formula	system	theory	remark	adsorption energy before reaction, E(adsorbed) − E(separated) [eV]	overall reaction energy, from separated reactants to separated products [eV]	best-site reaction energy including product desorption, from separated reactants to separated products (best of the sites found) [eV]	reaction energy excluding product desorption (separated reactants to adsorbed products) [eV]	energy required to desorb the gaseous product [eV]
α-cristobalite SiO2(101) with 4.9 single Si-OH groups per nm²	reaction O-Cr(acac)2* + H2O → O-Cr(OH)(acac)* + Hacac (co-reactant's ligand exchange; following O-H* + Cr(acac)3 → O-Cr(acac)2* + Hacac; the grafted Cr is bonded to one O and one OH of the surface), 1.63 nm² slab cell	RPBE//r2SCAN+rVV10	not checked against measurements	-0.38	1.06	0.68	0.66	0.41